Simulation summary

According to RPBE, the (010) surface of Cs2ZrPAs in Immm (10.7 Å film) has an electronic DOS in a window of about ±0.2 eV centered on the Fermi energy of 0.908 states/eV per atom. According to DFT (PBE), the (110) surface of B2 AlPt in Pm-3m (10.8 Å film) has an electronic DOS in a window of about ±0.2 eV centered on the Fermi energy of 0.355 states/eV per atom.